DFT results

tetragonal ordered CuGa0.5In0.5Se2 (No. 82) by PBEsol → calculated band gap 0.00 eV
Mo2ReS3Se3, sheet, -0.75% biaxial strain in its plane by r2SCAN+rVV10 → calculated band gap 0.00 eV
tetragonal Si3GeSn2 (No. 119), at 2 GPa by GW (G0W0@PBE) → calculated band gap 0.77 eV
2H-CuAlO2 by SCAN → calculated band gap 2.27 eV
trigonal MgCd2SeTe2 (No. 156), -2.4% uniaxial strain along [1-100] by BLYP → calculated band gap 0.55 eV
orthorhombic Y2InN3 (No. 71) by RPBE → calculated band gap 1.34 eV
rhombohedral NiPO3 (No. 160) by mBJ → calculated band gap 0.00 eV
LaLuGeI2, sheet, -1.2% biaxial strain in its plane by HSE06@PBE → calculated band gap 0.51 eV